{"compound": "a-InGaZnO4 model prepared by cooling at 270 K/ps", "system": "O atom (neighbours Ga at 1.84 Å (which has 4 O), Zn at 1.94 Å (4 O), In at 2.06 Å (3 O); 2.83 Å from the defect) at an O vacancy holding one H (charge 0; as H on metal; the missing O was bonded to 2 In and 2 Zn; nearest metals Zn at 1.9 Å, In at 2.0 Å, In at 2.5 Å, Zn at 2.8 Å and In at 3.5 Å)", "method": "LAK on r2SCAN geometries", "remark": "a learned potential made the glass; this form is never the stable one in HSE06", "site-projected s spin magnetisation (PAW sphere) [electrons]": 0.006, "spin-up minus spin-down p occupancy of the atom's PAW sphere [electrons]": 0.072}
{"compound": "amorphous gallium zinc oxide with an atomic Ga:Zn ratio of 1:2", "system": "Zn atom (neighbours O at 1.86 and 1.98 Å; nearest metal Zn at 2.69 Å; 4.74 Å from the defect) with the most spin in its sphere at an O vacancy holding one H (charge 0; as H on metal; the missing O was bonded to 1 Ga and 2 Zn; nearest metals Ga at 1.8 Å, Zn at 1.9 Å, Zn at 2.1 Å, Zn at 3.0 Å and Ga at 3.4 Å)", "method": "r²SCAN", "remark": "a learned potential made the glass; this form is never the stable one in HSE06", "site-projected s spin magnetisation (PAW sphere) [electrons]": 0.119, "spin-up minus spin-down p occupancy of the atom's PAW sphere [electrons]": 0.078, "l = 2 spin population in the atom's PAW augmentation sphere [electrons]": 0.001}
{"compound": "non-crystalline Ga2O3", "system": "Ga atom (neighbours O at 1.80, 1.82, 1.83 and 1.87 Å; nearest metal Ga at 2.96 Å; 3.23 Å from the defect) at an O vacancy (charge +1; the missing O was bonded to 3 Ga; nearest metals Ga at 1.5 Å, Ga at 1.8 Å, Ga at 2.3 Å, Ga at 3.2 Å and Ga at 3.3 Å)", "method": "HSE06 on r2SCAN geometries", "remark": "a learned potential made the glass; this form is never the stable one in HSE06", "site-projected s spin magnetisation (PAW sphere) [electrons]": -0.002, "spin-up minus spin-down p occupancy of the atom's PAW sphere [electrons]": -0.003, "l = 2 spin population in the atom's PAW augmentation sphere [electrons]": 0.000}
{"compound": "amorphous indium zinc oxide with an atomic In:Zn ratio of 1:3", "system": "In atom (neighbours O at 2.02, 2.08, 2.10 and 2.12 Å; nearest metal Zn at 2.88 Å; 2.63 Å from the defect) at an O vacancy (charge +1; the missing O was bonded to 1 In and 3 Zn; nearest metals Zn at 1.9 Å, Zn at 1.9 Å, Zn at 2.5 Å, In at 2.6 Å and In at 3.3 Å)", "method": "HSE06 on r2SCAN geometries", "remark": "a learned potential made the glass; it may ionize in a larger cell; this form is never the stable one in HSE06", "site-projected s spin magnetisation (PAW sphere) [electrons]": 0.004, "spin-up minus spin-down p occupancy of the atom's PAW sphere [electrons]": -0.001, "l = 2 spin population in the atom's PAW augmentation sphere [electrons]": 0.001}
{"compound": "a-InGaZnO (In:Ga:Zn = 1:3:2)", "system": "In atom (neighbours O at 2.06, 2.06, 2.07, 2.23 and 2.38 Å; nearest metal Ga at 3.05 Å; 3.43 Å from the defect) at an O vacancy (charge +1; the missing O was bonded to 1 In, 1 Ga and 1 Zn; nearest metals Ga at 1.7 Å, Zn at 2.0 Å, In at 2.5 Å, Ga at 3.1 Å and In at 3.4 Å)", "method": "HSE06 on r2SCAN geometries", "remark": "a learned potential made the glass; this form is never the stable one in HSE06", "site-projected s spin magnetisation (PAW sphere) [electrons]": -0.001, "spin-up minus spin-down p occupancy of the atom's PAW sphere [electrons]": -0.002, "l = 2 spin population in the atom's PAW augmentation sphere [electrons]": 0.000}
{"compound": "amorphous In-Ga-Zn oxide (In:Ga:Zn = 1:4:1)", "system": "In atom (neighbours O at 2.13, 2.17, 2.20, 2.23, 2.29 and 2.44 Å; nearest metal Ga at 3.29 Å; 5.29 Å from the defect) at an O vacancy (charge +1; the missing O was bonded to 3 Ga; nearest metals Ga at 1.7 Å, Ga at 2.1 Å, Ga at 2.4 Å, Ga at 3.4 Å and In at 3.6 Å)", "method": "HSE06 on r2SCAN geometries", "remark": "a learned potential made the glass; this form is never the stable one in HSE06", "site-projected s spin magnetisation (PAW sphere) [electrons]": 0.002, "spin-up minus spin-down p occupancy of the atom's PAW sphere [electrons]": 0.001, "l = 2 spin population in the atom's PAW augmentation sphere [electrons]": 0.001}
{"compound": "amorphous indium gallium oxide with an atomic In:Ga ratio of 1:1", "system": "H atom (neighbours In at 1.95 Å (which has 5 O); nearest O at 2.05 and 2.26 Å) with the most spin in its sphere at interstitial H (charge 0; as H on metal; nearest metals In at 1.9 Å, Ga at 2.3 Å, In at 2.5 Å, Ga at 2.9 Å and In at 3.1 Å)", "method": "r²SCAN", "remark": "a learned potential made the glass; the structure isn't a minimum in HSE06; this form is never the stable one in HSE06", "site-projected s spin magnetisation (PAW sphere) [electrons]": 0.246}
{"compound": "amorphous gallium zinc oxide with an atomic Ga:Zn ratio of 5:1", "system": "H atom (neighbours Zn at 1.93 Å (which has 4 O), Ga at 2.16 Å (4 O); nearest O at 2.29 and 2.40 Å) with the most spin in its sphere at interstitial H (charge 0; as H on metal; nearest metals Zn at 1.9 Å, Ga at 2.2 Å, Ga at 2.8 Å, Ga at 2.9 Å and Ga at 3.0 Å)", "method": "HSE06 on r2SCAN geometries", "remark": "a learned potential made the glass; this form is never the stable one in HSE06", "site-projected s spin magnetisation (PAW sphere) [electrons]": 0.317}
{"compound": "amorphous gallium zinc oxide with an atomic Ga:Zn ratio of 1:1", "system": "O atom (neighbours Ga at 1.82 Å (which has 4 O), Zn at 1.88 Å (4 O), Zn at 1.93 Å (4 O); 2.53 Å from the defect) at an O vacancy holding two H (charge +1; as two H on metals; the missing O was bonded to 2 Ga and 1 Zn; nearest metals Ga at 2.0 Å, Zn at 2.0 Å, Ga at 2.4 Å, Zn at 3.1 Å and Ga at 3.2 Å)", "method": "HSE06 on r2SCAN geometries", "remark": "a learned potential made the glass; the structure isn't a minimum in HSE06; this form is never the stable one in HSE06", "site-projected s spin magnetisation (PAW sphere) [electrons]": 0.003, "spin-up minus spin-down p occupancy of the atom's PAW sphere [electrons]": 0.060}
{"compound": "amorphous Ga-Zn oxide (Ga:Zn = 2:1)", "system": "Ga atom (neighbours O at 1.80, 1.82 and 1.86 Å; nearest metal Zn at 2.97 Å; 1.78 Å from the defect) at an O vacancy (charge +1; the missing O was bonded to 2 Ga and 1 Zn; nearest metals Ga at 1.7 Å, Ga at 1.8 Å, Zn at 2.2 Å, Zn at 3.0 Å and Ga at 3.0 Å)", "method": "LAK on r2SCAN geometries", "remark": "a learned potential made the glass; this form is never the stable one in HSE06", "site-projected s spin magnetisation (PAW sphere) [electrons]": 0.019, "spin-up minus spin-down p occupancy of the atom's PAW sphere [electrons]": 0.029, "l = 2 spin population in the atom's PAW augmentation sphere [electrons]": 0.013}
{"compound": "a-InGaZnO (In:Ga:Zn = 1:2:1)", "system": "Ga atom (neighbours O at 1.82, 1.84, 1.85 and 1.90 Å; nearest metal Zn at 3.17 Å; 4.66 Å from the defect) at an O vacancy (charge +1; the missing O was bonded to 2 Ga and 1 Zn; nearest metals Zn at 1.8 Å, Ga at 1.8 Å, Ga at 2.9 Å, Ga at 3.2 Å and Ga at 3.2 Å)", "method": "HSE06 on r2SCAN geometries", "remark": "a learned potential made the glass; this form is never the stable one in HSE06", "site-projected s spin magnetisation (PAW sphere) [electrons]": 0.002, "spin-up minus spin-down p occupancy of the atom's PAW sphere [electrons]": 0.002, "l = 2 spin population in the atom's PAW augmentation sphere [electrons]": 0.001}
{"compound": "a-InGaZnO (In:Ga:Zn = 1:3:6)", "system": "In atom (neighbours O at 2.04, 2.09, 2.11, 2.28 and 2.45 Å; nearest metal Ga at 2.90 Å; 3.59 Å from the defect) at an O vacancy (charge +1; the missing O was bonded to 1 In, 1 Ga and 1 Zn; nearest metals Ga at 2.1 Å, In at 2.1 Å, Zn at 2.5 Å, Zn at 3.2 Å and Ga at 3.4 Å)", "method": "HSE06 on r2SCAN geometries", "remark": "a learned potential made the glass; this form is never the stable one in HSE06", "site-projected s spin magnetisation (PAW sphere) [electrons]": 0.002, "spin-up minus spin-down p occupancy of the atom's PAW sphere [electrons]": 0.000, "l = 2 spin population in the atom's PAW augmentation sphere [electrons]": 0.000}